First-principles data

Crystal, Symmetry, System, Functional, Remark, Result
Ag3Sn, -, "(100) film, about 7 Å thick, with Pd for the outermost Ag", DFT (PBEsol), doubtful, electronic DOS in a window of about ±0.2 eV centered on the Fermi energy 0.366 states/eV per atom
ordered CGe0.5Si2.5(010) slab, Cm, 3.5 Å thick, DFT (PBE), doubtful, electronic DOS in a window of about ±0.2 eV centered on the Fermi energy 0.565 states/eV per atom
GaPtY, P-62m, -, DFT (r2SCAN), -, electronic DOS in a window of about ±0.2 eV centered on the Fermi energy 0.660 states/eV per atom
hR6-CaSi2(11-20) slab, -, 7.8 Å thick, DFT (r2SCAN), -, electronic DOS in a window of about ±0.2 eV centered on the Fermi energy 0.244 states/eV per atom
NbTiB2(010) slab, Amm2, 6.5 Å thick, DFT-LDA, -, electronic DOS in a window of about ±0.2 eV centered on the Fermi energy 0.789 states/eV per atom
ordered Hf0.5Ti0.5Si(010) slab, P21/m, 3.7 Å thick, DFT (PBEsol), -, electronic DOS in a window of about ±0.2 eV centered on the Fermi energy 0.743 states/eV per atom
CaBGeP, -, "(100) film, around 8 Å in thickness, indices relative to the ordered structure's axes, outermost Ge exchanged for Pb", DFT (PBE), doubtful, electronic DOS in a window of about ±0.2 eV centered on the Fermi energy 0.502 states/eV per atom
TaTiCN(11-20) slab, R3m, 7.7 Å thick, DFT (PBE), -, electronic DOS in a window of about ±0.2 eV centered on the Fermi energy 0.430 states/eV per atom
PdNiGe, Amm2, "(010) surface, 16.6 Å film", DFT (PBE), -, electronic DOS in a window of about ±0.2 eV centered on the Fermi energy 0.360 states/eV per atom
Ge2P2Te, P-3m1, -, PBE+D3(BJ), -, electronic DOS in a window of about ±0.2 eV centered on the Fermi energy 0.427 states/eV per atom
WZrSi2, -, "(010) film, about 10 Å thick (on the ordered crystal's own axes), with V for the outermost Zr", DFT (r2SCAN), -, electronic DOS in a window of about ±0.2 eV centered on the Fermi energy 0.497 states/eV per atom; spin polarization near the Fermi level 10.78 %; largest atomic spin magnetic moment 2.400 Bohr magnetons
ordered Sn0.5Ge0.5(0001) slab, R-3m, 14.4 Å film with H-terminated surfaces, DFT (PBEsol), doubtful, electronic DOS in a window of about ±0.2 eV centered on the Fermi energy 0.030 states/eV per atom
cuprostibite (Cu2Sb), -, "(100) facet, 10.1 Å thick", DFT (PBEsol), -, electronic DOS in a window of about ±0.2 eV centered on the Fermi energy 0.306 states/eV per atom
MnP-type NiSi, Pnma, "(100) surface, 7.8 Å film", DFT (PBEsol), -, electronic DOS in a window of about ±0.2 eV centered on the Fermi energy 0.563 states/eV per atom
SnHfTe3S, Pm, "sheet, 1-layer-thick film", LDA+SOC, doubtful, electronic DOS in a window of about ±0.2 eV centered on the Fermi energy 0.274 states/eV per atom
CrB4(110) slab, Immm, 9.7 Å thick, DFT (PBEsol), doubtful, electronic DOS in a window of about ±0.2 eV centered on the Fermi energy 0.320 states/eV per atom
rock-salt VC, Fm-3m, "(001) surface, 10.3 Å film", revPBE, -, electronic DOS in a window of about ±0.2 eV centered on the Fermi energy 0.559 states/eV per atom
AuSe(010) slab, C2/m, 3.7 Å thick, revPBE, -, electronic DOS in a window of about ±0.2 eV centered on the Fermi energy 0.211 states/eV per atom
B2 RuAl, Pm-3m, "(110) surface, 6.4 Å film", DFT-LDA, -, electronic DOS in a window of about ±0.2 eV centered on the Fermi energy 1.000 states/eV per atom
Ni3Sn, P63/mmc, -, RPBE, doubtful, electronic DOS in a window of about ±0.2 eV centered on the Fermi energy 0.582 states/eV per atom
ordered Mg0.5Cd0.5, -, "(110) film, approximately 8 Å thick", DFT (PBEsol), -, electronic DOS in a window of about ±0.2 eV centered on the Fermi energy 0.377 states/eV per atom
Al2CS(11-20) slab, R-3m, 8.0 Å thick, DFT (PBE), doubtful, electronic DOS in a window of about ±0.2 eV centered on the Fermi energy 0.069 states/eV per atom
Ta2PdSe6, C2/m, "sheet, 2 layers", r2SCAN+rVV10, -, electronic DOS in a window of about ±0.2 eV centered on the Fermi energy 0.117 states/eV per atom
beta-tin Si, I41/amd, "(110) surface, 11.8 Å film", SCC-DFTB (tight binding), -, electronic DOS in a window of about ±0.2 eV centered on the Fermi energy 0.416 states/eV per atom